Q: What does DFT-PBE give for a (001)-oriented monoclinic zirconia surface (7.8 Å thick)?
A: The ionization energy is 7.11 eV.